Q: What does r²SCAN give for Ca2Ag5AuGa4 [Immm, #71]?
A: The average distance from Au to its 8 nearest neighbors is 2.809 angstrom.

Q: What does r²SCAN give for Ca2AgAu5Ga4 [Immm, #71]?
A: The average distance from Au to its 8 nearest neighbors is 2.809 angstrom.